Simulation summary

Formula, Symmetry, Case, Functional, Result
rutile germania(100) surface, -, 6.7 Å thick film, DFT-r2SCAN, E_vac − E_CBM 6.25 eV
trigonal InAlCO(11-20) surface, "P3m1, no. 156", 5.1 Å thick film, DFT-PBEsol, E_vac − EF 4.33 eV